Computed values

## NaCl-type cadmium monosulfide, rock-salt (B1) input geometry
LDA (VWN) results
remark: doubtful: it includes the strain energy of another functional's geometry
energy difference ΔE with respect to the zincblende phase: 70.93 meV per atom

## rock-salt AlAs (Fm-3m)
r2SCAN+D3(BJ) results
remark: doubtful: it includes the strain energy of another functional's geometry
energy difference ΔE with respect to the zincblende phase: 330.1 meV per atom

## AlSb (aluminium antimonide) (P6_3/mmc, No. 194)
WC results
remark: doubtful: it includes the strain energy of another functional's geometry
energy difference ΔE with respect to the zincblende phase: 132.6 meV per atom

## wurtzite gallium monophosphide (P6_3mc, No. 186)
r²SCAN results
energy difference ΔE with respect to the zincblende phase: 10.54 meV per atom